Computed values

Compound & Symmetry & Case & Theory & Remark & Result \\
\hline
the second intermediate in the aqueous cleavage of the Si-O bond of Si(OSiH3)(OH)2-OH (a cluster model of SiO2) by H2PO4⁻ & - & 3 further explicit waters, etchant at 1 mol/L, associative path; at this point: adduct & ωB97M-V/SMD//B3LYP-D4 & - & Wiberg bond index (WBI) for the Si-O bond to the departing group 0.35; IAO charge on the central Si atom 1.88 e; IAO charge on the leaving O -0.73 e \\
wolfram & Im-3m, cubic & niobium atoms randomly occupying tungsten lattice sites, N$_{defects}$/N$_{sites}$ = 12.0/100 & GGA-PBEsol & - & closest Nb···Nb contact 2.74 Å; minimum Nb–W nearest-neighbor distance 2.71 Å; closest W···W contact 2.68 Å \\
clean InP(110) & - & neutral Si atom on P's site, 1.47 nm² cell & r2SCAN+rVV10 & - & Bader atomic charge of Si in layer 1 -0.35 e; net Bader charge on the Si atom in the second atomic layer -0.40 e; q$_{Bader}$(Si), third atomic layer -0.43 e; silicon Bader charge, fourth atomic layer -0.41 e; QTAIM charge of the Si atom in the sixth atomic layer -0.42 e \\
gaseous C2F5COF & - & name: pentafluoropropionyl fluoride & G0W0@ωB97X-D3(BJ)//ωB97X-D3(BJ) & not checked against measurements & vertical ionization energy from occupied level 17 (counted from the HOMO, degenerate levels as one) 34.8 eV; vertical ionization energy from occupied level 18 (counted from the HOMO, degenerate levels as one) 39.3 eV; vertical ionization energy from occupied level 19 (counted from the HOMO, degenerate levels as one) 40.5 eV \\
amorphous In-Ga-Zn-O (In:Ga:Zn = 2:1:3) & - & O atom (bonded to 2 Ga and 2 Zn; 2.02 Å from the defect) at an O vacancy (charge +2; the missing O was bonded to 2 Ga and 2 Zn; nearest metals Ga at 1.9 Å, Zn at 2.4 Å, Ga at 2.4 Å, Zn at 2.5 Å and Zn at 3.6 Å) & HSE06 on r2SCAN geometries & such values missed their lab check; a learned potential made the glass; includes a lasting rearrangement of the glass & ¹⁷O quadrupolar coupling constant C_Q -3.31 MHz \\
the reaction CHCHCHCHCHO* + O* → CHCHCHCHCO* + OH* on Pt(111) & - & - & r2SCAN+rVV10//rev-vdW-DF2 & not checked against measurements & reaction energy for separately adsorbed reactants and products -0.49 eV \\
a-In-Zn-O (cation ratio In:Zn = 1:2) & - & O atom (bonded to 2 In and 2 Zn; 3.45 Å from the defect) at an O vacancy holding one H (charge +1; as H on metal; the missing O was bonded to 1 In and 3 Zn; nearest metals Zn at 1.7 Å, In at 1.9 Å, Zn at 2.2 Å, Zn at 2.7 Å and In at 3.3 Å) & HSE06 on r2SCAN geometries & such values missed their lab check; a learned potential made the glass & ¹⁷O quadrupolar coupling constant C_Q -3.06 MHz \\
HfSiO4 & I41/amd & Y on Hf's site next to a vacancy of O, in its lowest form at each charge & DD-r2SCAN & not checked against measurements & lowest principal value of the force dipole tensor at defect charge q = -1, Fermi level at the top of the valence band (positive when it dilates the crystal) 3.3 eV; intermediate principal value of the force dipole tensor (elastic dipole, positive for dilation of the crystal) in the -1 charge state, E$_{F}$ at the valence band top 9.1 eV; largest eigenvalue of the defect force-dipole tensor at charge -1, with the Fermi level at the valence band edge (positive when the defect expands the lattice) 9.6 eV \\
zinc-blende GaP & F-43m & interstitial P, charge 0, Cs symmetry & r²SCAN & - & P–P bond length at the defect (64-site supercell, single k-point) 2.107 Å; total spin magnetic moment 1 Bohr magnetons \\
gaseous WFCl3 & - & name: trichlorofluorotungsten & G0W0@ωB97X-D3(BJ)//ωB97X-D3(BJ) & not checked against measurements & vertical ionization energy from occupied level 13 (counted from the HOMO, degenerate levels as one) 25.5 eV; vertical ionization energy from occupied level 14 (counted from the HOMO, degenerate levels as one) 36.7 eV \\
ZB gallium monoarsenide & - & nearest-neighbor Si$_{As}$–Vac$_{Ga}$ pair, charge -1, spin 1/2, about Cs symmetry, nucleus: Ga with 4 As at 2.45 to 2.47 Å, 2.46 Å from the atom with the most spin & DD-PBE0 on HSE06 geometries & this charge is never the stable one; the isotropic part lacks core polarization & isotropic hyperfine parameter a(⁶⁹Ga) -34.4 MHz; ⁶⁹Ga anisotropic hyperfine parameter b (A∥ = a + 2b) 2.73 MHz \\
C–O cleavage step CO(a) → C(a) + O(a) on the Rh(211) facet precovered by CO at a surface density of 9.4 per nm² & - & 1.07 nm² surface supercell & r2SCAN+rVV10//rev-vdW-DF2 & not checked against measurements; the slab's lower magnetic state isn't used & reaction energy for separately adsorbed reactants and products 0.93 eV \\
zircon (ZrSiO$_{4}$) & - & point defect Vac$_{Zr}$, charge -1, spin 1/2, about C1 symmetry, nucleus: O with 1 Si at 1.70 Å and 1 Zr at 2.38 Å, with the most spin & HSE & this charge is never the stable one; the state is in doubt & smallest-magnitude principal value of the ¹⁷O hyperfine tensor 88.6 MHz; ¹⁷O A-tensor eigenvalue of intermediate magnitude 92.0 MHz; ¹⁷O HFC principal value A$_{ii}$ (greatest in magnitude) -302 MHz; core contribution to the ¹⁷O Fermi contact term 110 MHz \\
gas-phase proton-transfer reaction IrHF$_{5}$ + H$_{2}$ → IrH$_{2}$F$_{4}$ + HF & - & - & ωB97M-V//ωB97X-D3(BJ) & this method missed its lab check on activation energies; one step's saddle wasn't found in DFT; a far lower saddle may exist; strong spin-orbit coupling is left out & ΔH≠ at T = 298 K, doublet spin surface, step 1 of 2, relative to separated reactants 149.1 kJ/mol \\
dissociation of adsorbed N$_{2}$H$_{4}$ into 2 adsorbed NH$_{2}$ on Ru(0001) with 5.9 preadsorbed C$_{2}$H$_{5}$ per nm² & - & 1.02 nm² surface supercell & rev-vdW-DF2 & - & d$_{TS}$(N–N) of the breaking bond 1.84 Å; magnitude of the TS imaginary frequency with the slab atoms held fixed 426 cm^-1; net charge on the adsorbate at the saddle point (Bader partitioning) -0.10 e; zero-point energy correction to the forward activation energy -0.11 eV \\
the transition state of the gas-phase ligand exchange SnHCl3 + SiH4 → SnH2Cl2 + SiH3Cl & - & singlet path & ωB97X-D3(BJ) & - & r(Sn–Cl) for the bond being broken 2.58 Å; bond order (Mayer) of the Sn–Cl bond undergoing cleavage 0.52; r(Si–H) for the bond being broken 1.67 Å; bond order (Mayer) of the Si–H bond undergoing cleavage 0.47; length of the forming Sn–H bond 1.84 Å; Mayer bond order (MBO) of the Sn–H bond being formed 0.45 \\
clean Mo(110) surface & - & Zn atom (in CH3Zn; bonded to C, and to 3 Mo of the surface) of reacted ZnMe2 (split into CH3Zn (on Mo) and CH3 (on Mo)), coverage 0.89 × 10¹⁴ cm⁻² & PBEsol ΔSCF on r2SCAN+rVV10 geometries & its lab check passed, but had no case like this; its calibration, in a metal, may not carry over; other products may be lower & BE(Zn 2p3/2) relative to the Fermi edge with single-line experimental calibration 1020.95 eV \\
4H-carborundum & - & nearest-neighbor Mg$_{Si}$–F$_{i}$ pair, 4H polytype, charge 0, spin 1/2, on the quasi-cubic site of Si, about Cs symmetry, nucleus: C with 4 Si at 1.87 to 1.90 Å, 2.8 Å from the atom with the most spin, mean of 2 alike & HSE & - & ¹³C isotropic hyperfine parameter a$_{iso}$ 13.5 MHz; axial component b of the carbon-13 hyperfine tensor (A∥ = a + 2b) 5.52 MHz; Voronoi spin population of the atom 0.047 electrons; atomic s spin population ρ$_{s}$ (PAW sphere) 0.003 electrons; p-orbital spin population in the atom's PAW sphere 0.029 electrons \\
hydroxylated m-HfO$_{2}$(001) slab with 7.6 bridge-bonded OH per nm² of surface & - & N atom (in C12H29N3Ta; bonded to 2 C and Ta, and to Hf of the surface) of the adsorbed product of the step O-H* + Ta(NtBu)(NEt2)3 → O-Ta(NtBu)(NEt2)2* + HNEt2, coverage 0.95 × 10¹⁴ cm⁻² & PBEsol ΔSCF on r2SCAN+rVV10 geometries & its lab check passed, but had no case like this; the product may have lower forms & N 1s BE (vs. E$_{vac}$ of the adsorbate-free surface, one-point calibration to experiment) 402.89 eV \\
PF$_{2}$* → PF* + F* on the Al-terminated NiAl(100) surface & - & - & rev-vdW-DF2 & not checked against measurements; an adsorbate has partly split & reaction energy for separately adsorbed reactants and products -1.07 eV \\
H$_{3}$PO$_{4}$-aided aqueous reaction of water with the SiO$_{2}$ model cluster Si(OSiH$_{3}$)$_{2}$(OH)-OH that breaks the Si–O bond & - & 3 added explicit waters, c(etchant) = 1 mol/L, along the associative path & ωB97M-V/SMD//B3LYP-D4 & this method missed its lab check & relative Gibbs energy of the pre-reactive complex (25 °C, separated reactants as zero) 11.1 kJ/mol; G(TS1) − G(separated reactants) for Si–O formation at 25 °C 68.6 kJ/mol; G$_{rel}$ of the intermediate (adduct, 25 °C, separated reactants as reference) 67.2 kJ/mol; ΔG$_{TS2}$ (Si-O breaking + 2 H transfers, T = 25 °C, relative to the free reactants) 80.6 kJ/mol; Gibbs free energy of the product complex relative to the separated reactants at 25 °C 26.9 kJ/mol \\
amorphous In-Ga-Zn oxide (In:Ga:Zn = 2:3:1) & - & O atom (bonded to 4 In at 2.08 to 2.43 Å), defect-free, quenched sample 5 & LAK on r2SCAN geometries & such values missed their lab check; a learned potential made the glass & ¹⁷O quadrupolar coupling constant C_Q 2.66 MHz \\
amorphous In-Ga-Zn-O (In:Ga:Zn = 3:1:1) & - & O atom (bonded to 2 In and 1 Ga; 2.45 Å from the defect) at an O vacancy with one H 2.2 Å away (charge -1; as H on metal; the missing O was bonded to 2 In and 1 Zn; the metals nearest to the vacant site are In at 1.6 Å, Zn at 1.7 Å, In at 2.4 Å, Ga at 3.3 Å and In at 3.5 Å) & r²SCAN & such values missed their lab check; a learned potential made the glass; it may ionize in a larger cell; metals trap two of the electrons, and in HSE06 such forms are almost never as stable as charge +1 & ¹⁷O quadrupolar coupling constant C_Q 5.31 MHz; electric-field-gradient (EFG) asymmetry η 0.62 \\
Ge(OH)F$_{2}$-GeH$_{3}$ + F⁻ reaction in water (Ge-Ge cleavage, Ge cluster model) & - & 3 added explicit waters, c(etchant) = 1 mol/L, along the associative path & ωB97M-V/SMD//B3LYP-D4 & this method missed its lab check & electronic energy of the entrance-channel complex relative to the separated-reactant asymptote -45.9 kJ/mol; electronic energy of the first transition state relative to the separated reactants (Ge-F forms and Ge-O forms) 17.1 kJ/mol; electronic energy of intermediate 1 (adduct) referenced to the infinitely separated reactants -45.3 kJ/mol; ΔE$_{el}$(TS2, Ge–Ge cleavage) vs. separated reactants 65.8 kJ/mol; electronic energy of the post-cleavage intermediate Int2 (new ligand on the central atom) relative to the separated-reactant asymptote 49.1 kJ/mol; ΔE(TS3) vs. separated reactants (2 H transfers) 62.0 kJ/mol \\